Computed values

Task: estimate the rev-vdW-DF2 with HSE06 band edges result for a Cl dopant on a Se site (ClSe) in ordered GeSe$_{0.75}$S$_{0.25}$ (P$\bar{1}$) (ordered alloy, Wyckoff position 2i, CN = 3 (Ge), d$_{avg}$ = 2.56 Å, Δμ = 0 relative to the pure elements) (remark: not checked against measurements).
Answer: defect formation energy at mid-gap -0.31 eV and thermodynamically stable charge state at E$_F$ = E$_{VBM}$ + E$_g$/2 1 e

Task: estimate the RPBE on rescaled r2SCAN geometries result for a free-standing 0.57 nm diameter [001] nanowire of NiSi (Pnma) (12 atoms per repeat, as Ni6Si6, 300 K, current along the wire) (remark: not checked against measurements; partly reconstructed from the ideal cut; functionals differ widely on its moments; its moments gain little, and may vanish with more k-points).
Answer: Sharvin conductance at a Fermi-level offset of -0.2 eV 1.54 G₀, Sharvin conductance at a Fermi-level offset of -0.1 eV 1.19 G₀, Sharvin conductance at a Fermi-level offset of +0.1 eV 0.907 G₀ and Sharvin conductance at a Fermi-level offset of +0.2 eV 0.210 G₀

Task: estimate the r2SCAN+rVV10 result for (Mg, F) co-doped rutile TiO$_2$ with 1 Mg replacing Ti and 2 F replacing O in 16 formula units (minimum-energy configuration among those sampled, fully optimized, C2/m symmetry, axes as in undistorted rutile, ordered a ≤ b) (remark: this method missed its lab check; functionals disagree on whether it's polar; the soft mode is very sensitive to the pseudopotentials; undoped rutile TiO2 comes out much too soft).
Answer: polar soft-mode frequency ω$_{SM}$ along a 58 cm-1, frequency of the soft mode polarized along b 58 cm-1, soft-mode frequency along the c axis 44 cm-1, relative contribution of the soft mode to the lattice dielectric constant along a 0.39, soft-mode dielectric strength normalised to the sum over all polar phonons (E ∥ b) 0.39 and soft-mode fraction of the ionic dielectric tensor component ε$_{ion}$,cc 0.68

Task: estimate the PBEsol (partly with r2SCAN force constants) + T-matrix and Boltzmann transport result for a Ti dopant on an Al site (TiAl) in AlN (aluminum nitride) (direction-averaged, q = +1, n$_{def}$ = 1e20 cm⁻³, carrier-phonon scattering not included) (remark: the same calculation in r2SCAN missed its lab check on dopants that give free carriers; the defect's scattering is probably a little low).
Answer: κ$_{lat}$ at 300 K with the defect modeled as a pure force-constant perturbation 264 W m-1 K-1

Task: estimate the LAK + defect scattering theory result for Os on Cu's site in Cu (Fm-3m).
Answer: dρ_0/dc (c → 0) 11.8 μΩ cm per at.%

Task: estimate the DFT (r2SCAN) result for O at the Σ3 (112)[1$\bar{1}$0] symmetric tilt grain boundary of bcc Mo (A = 0.73 nm² per solute) (remark: not checked against measurements).
Answer: E$_{FS}$^seg (interstitial site in bulk Mo, solute unmoved by the cleavage, negative = binding) -4.09 eV

Q: What does LC-ωPBE-D3(BJ)/SMD//B3LYP-D4 give for the aqueous cleavage of the Si-Cl bond of Si(OSiH3)3-Cl (a cluster model of SiO2 with leftover Cl) by HF (with 3 extra water molecules treated explicitly, 1 mol L⁻¹ etchant, direct pathway involving no adduct) (remark: this method missed its lab check; the change with temperature is unreliable)?
A: The log10 of the pseudo-first-order Eyring rate constant per bond in s⁻¹ at 80 °C and 1 mol/L etchant is 3.0.

Q: What does PBEsol on HSE06 geometries give for B on Si's site next to interstitial O in 4H-SiC (P63mc) (4H polytype, charge 0, spin 1/2, on the hexagonal site of Si, about C1 symmetry, nucleus: B with 1 O at 1.38 Å and 2 C at 1.59 Å, part of the defect, 2.59 Å from the atom with the most spin)?
A: The ¹¹B Fermi contact term A$_{iso}$ is -0.72 MHz, the b(¹¹B) (A∥ = a + 2b) is 2.30 MHz, the C$_Q$(¹¹B) is 3.96 MHz and the Voronoi spin population of the atom is 0.024 electrons.

Task: estimate the harmonic transition-state theory on optB88-vdW//rev-vdW-DF2 result for the reaction HCO* → CO* + H* on Si-terminated TaSi2(10-12) (remark: the same calculation in rev-vdW-DF2 missed its lab check on barriers; the surface itself rearranges).
Answer: log10(k$_f$/s⁻¹) at 200 °C 5.6, log10(k$_f$/s⁻¹) at 300 °C 7.0, log10(k$_f$/s⁻¹) at 400 °C 8.0 and log10 k$_b$ (s⁻¹ per site, unit coverages) at 300 °C 3.7

Task: estimate the LAK on r2SCAN geometries result for Ta-substituted SnO$_2$ (P42/mnm, Sn-site dopant fraction x = 4.17%, N_Ta = 1.1×10²¹ cm⁻³) (non-SOC calculation, ordered array of neutral impurities, host at its undoped r2SCAN lattice constants) (remark: not checked against measurements).
Answer: n/N$_D$ 1

Task: estimate the r2SCAN on r2SCAN+rVV10 geometries result for the reaction Si-H + NH3 → Si-NH2 + H2 of one molecule with one Si-H bond in amorphous hydrogenated silicon carbonitride (a-SiCN:H) containing 39 at.% hydrogen (Si$_{36}$N$_{22}$C$_{28}$H$_{54}$ model) (at one 1.49 Å bond picked for a low product, with the attacked Si bonded to 1 H, 2 N and 1 C, and the leaving H to 1 Si) (remark: not checked against measurements; the glass is a bond-switching model).
Answer: encounter complex energy relative to the infinitely separated molecule and glass -0.05 eV

Q: What does r2SCAN+rVV10 give for Ge(100)-p(2×2) + 4.7 HBr/nm², adsorbed on the bare buckled-dimer surface (simulation cell with a 1.28 nm² cross-section parallel to the surface) (remark: a rebuilt layer, which a real surface needn't reach)?
A: The average Bader charge on added H atoms coordinated to 1 Ge is -0.28 e and the average H–Ge distance for added H with 1 bonded Ge neighbours is 1.530 Å.

Task: estimate the optB88-vdW//rev-vdW-DF2 result for Al(CH$_3$)$_3$Br* → Al(CH$_3$)$_3$* + Br* on the Al-terminated Al$_3$Ti(110) surface (remark: this method puts whole depositions too far uphill).
Answer: ΔE$_r$ (each adsorbed species calculated separately) -0.16 eV

Q: What does ωB97X-D3(BJ) give for the formation of Zn(C$_2$H$_4$)(C$_2$H$_5$) and H$_2$ from Zn(C$_2$H$_5$)$_2$ and a free H atom via gas-phase abstraction?
A: The C–H bond distance (reacting bond, first reactant) is 1.10 Å, the Mayer bond order of the first reactant's reacting carbon–hydrogen bond is 0.98, the Hirshfeld atomic charge on zinc in reactant 1 is 0.48 e and the Hirshfeld partial charge on C at the reaction center of the first reactant is -0.14 e.

Task: estimate the LDA on r2SCAN+rVV10 geometries result for a short-circuited W(110)/Hf$_{0.5}$Zr$_{0.5}$O$_2$(001)/W(110) capacitor with a polar Pca2_1 film (bcc tungsten constrained to the film's in-plane cell, ordered alloy 8 cationic layers thick, one domain, sharp interfaces, 1/2 surplus oxygen per outer-layer cation on the top-electrode side, polarization defined against cubic fluorite and pointing away from that side) (remark: not checked against measurements; includes any change in the interface's reconstruction).
Answer: formation energy of the O-rich interface from the stoichiometric one, referenced to O$_2$ at 0 K without correction -4.31 eV per O added

Task: estimate the DD-RSH-CAM result for the F interstitial ($\mathrm{F_{i}}$) in monoclinic HfO$_2$ (remark: a lower state may be missing; the guest may have taken a host atom's site; this method missed its lab check).
Answer: transition level (+1/-1) above E$_v$ 2.56 eV and transition level (+1/-1) below E$_c$ 4.22 eV

Q: What does rev-vdW-DF2 give for an ordered monolayer of the alcohol C4H10O (R-OH → RO* + H*, R = butyl, H* on a surface anion) on unfunctionalized Cu$_2$O(111) (remark: this kind of calculation missed its lab check; a non-stoichiometric surface may be more stable; at one density or more, not every molecule is bonded to the surface; at one density or more, protons moved, so the layer isn't quite the equation's product; at one density or more, includes a rearrangement of the surface)?
A: The energetically most favourable coverage on a per-molecule basis, of 3.23 and 4.84 is 3.23 molecules/nm².

Task: estimate the rev-vdW-DF2 result for an adlayer of cymene on Ru(10-11) (1.59 nm² cell, cymene: p-cymene).
Answer: work function at an adsorbate density of 0.6 nm⁻² 4.28 eV, adsorbate Bader charge, averaged over the adlayer, at 0.6 adsorbates/nm² -0.34 e, work function at an adsorbate density of 1.3 nm⁻² 3.81 eV, adsorbate Bader charge, averaged over the adlayer, at 1.3 adsorbates/nm² -0.54 e, work function at an adsorbate density of 1.9 nm⁻² 3.49 eV and adsorbate Bader charge, averaged over the adlayer, at 1.9 adsorbates/nm² -0.55 e

Q: What does r2SCAN+rVV10 give for a surface Si atom (bonded to 4 Si; 2.7 Å below the surface's top heavy atom; one of 9 alike) of Si(111), with one CH3 on each top Si atom?
A: The min. Si-Si bond distance is 2.35 Å and the max. Si-Si bond distance is 2.36 Å.

Q: What does ωB97M-V/SMD//B3LYP-D4 give for the aqueous cleavage of the Si-Si bond of Si(SiH3)(PH2)(OH)-SiH3 (a cluster model of silicon with phosphorus) by HF (3 additional explicit water molecules, 1 M etchant, associative mechanism) (remark: this method missed its lab check)?
A: The largest free energy barrier at 25 °C measured from the reactants or any preceding minimum is 92.8 kJ/mol, the log10 of the pseudo-first-order Eyring rate constant per bond in s⁻¹ at 25 °C and 1 mol/L etchant is -3.5 and the common logarithm of the per-bond second-order rate constant k$_2$ in L mol⁻¹ s⁻¹ (Eyring theory, 25 °C, infinite dilution) is -3.5.

Q: What does r2SCAN+rVV10 give for the reaction Al-O + NH3 → Al-NH2 + H-O of one molecule with one Al-O bond in amorphous-phase Al$_2$O$_3$ (single representative site, r(Al–O) = 1.91 Å, 5 O on the attacked Al, 4 Al on the leaving O, angles to the bond 91°/92°/156°) (remark: a learned potential made the glass; other bonds change too; the starting state may be no true minimum)?
A: The zero-point energy correction to the pre-reaction complex energy (relative to the free gas and the empty glass) is 0.19 eV.

Q: What does ωB97X-D3(BJ) give for gaseous BFBr2⁺ (doublet, cation of: dibromofluoroborane)?
A: The vibrational zero-point energy is 0.215 eV.

Q: What does DFT (r2SCAN) give for a Zn atom (bonded to 4 O; 3.72 Å from the defect) at an O vacancy (charge +2; the missing O was bonded to 4 Zn; nearest metals Zn at 2.2 Å, Zn at 2.6 Å, Zn at 3.0 Å, Ga at 3.1 Å and Zn at 3.2 Å) in amorphous Ga-Zn-O with Ga:Zn = 1:2 (remark: not checked against measurements; a learned potential made the glass; without the cell's charged background, about 0.2 eV higher per unit of positive charge; with the core hole its sign may differ)?
A: The initial-state Zn 1s binding energy relative to the average for zinc in the defect-free film is -0.10 eV and the change in the atom's initial-state Zn 1s binding energy on introducing the defect is -0.02 eV.

Q: What does RPBE ΔSCF on r2SCAN+rVV10 geometries give for a surface Ir atom (bonded to 9 Ir, and to Sn of the adsorbate; level with the adsorbate-free surface's top heavy atom; one of 2 alike) beside intact adsorbed Sn(NMe2)4 on pristine Ir(111) (surface coverage 0.98 nm⁻²) (remark: its lab check passed, but had no case like this; partly dissociated, with a bond stretched by over 18%; at best metastable, as a reacted form is lower)?
A: The binding energy of the Ir 4f7/2 photoemission line (zero at the Fermi level, calibrated using one measured line) is 60.31 eV and the Ir 4f7/2 chemical shift referenced to the substrate's own Ir 4f7/2 line is -0.50 eV.